First-principles data

Q: What does HSE06 hybrid DFT give for In interstitial near the amorphous HfO₂/amorphous In₃GaZn₂O₈ interface (0.7 Å into the amorphous In3GaZn2O8 from interface 1, bonded to 5 O at charge +3, bonded to 1 Hf + 3 O + 1 Zn at charge +1) (remark: one site in one model; one charge is only metastable; the glass itself may hold the carrier; this method missed its lab check; includes rebonding)?
A: The vertical transition level relative to the a-In₃GaZn₂O₈ valence band maximum, q = +2 → +3 is 0.59 eV, the lattice relaxation energy following the vertical +2 → +3 transition is 2.22 eV and the ΔQ (+3/+2) is 15.5 amu^½ Å.